monoclinic ordered Ga0.25Al0.75P0.25Sb0.75 [Pm, No. 6] was studied in mBJ (remark: doubtful), where its hole conductivity effective mass (directional harmonic mean) equals 0.352 m₀.